DFT results

CeRu4P12 (Im-3)
functional: r2SCAN meta-GGA
spin moment of Ce: 0.00 μB

CeCo3B2 (No. 191)
functional: HSEsol
spin moment of Ce: 0.90 μB
spin moment of Co: 1.20 μB